Calculations on gaseous WO(OtBu)2 (name: bis(tert-butoxo)oxotungsten) with ωB97M-V//ωB97X-D3(BJ) (remark: not checked against measurements) yield an adiabatic ionization energy of 6.92 eV.
With B2GP-PLYP-D3(BJ)//ωB97X-D3(BJ), we obtain for gaseous Pt(NH2)(acac) (name: (acetylacetonato)(amido)platinum) (remark: not checked against measurements) an adiabatic ionization energy of 7.61 eV, a vertical electron affinity of 0.35 eV, an adiabatic electron affinity of 1.01 eV and an anion vertical detachment energy of 2.08 eV.
Calculations on gaseous Cr(CO)4(PF3) (name: tetracarbonyl(trifluorophosphine)chromium) with B2GP-PLYP-D3(BJ)//ωB97X-D3(BJ) (remark: not checked against measurements; a ground state's spin is unsure) yield an adiabatic ionization energy of 8.90 eV.
With r2SCAN-D4//ωB97X-D3(BJ), we obtain for gaseous V(NtBu)I3 (name: (tert-butylimido)triiodovanadium) (remark: not checked against measurements; this method's vertical and adiabatic electronic energies are in an impossible order, so at least one is poor) an adiabatic ionization energy of 8.70 eV.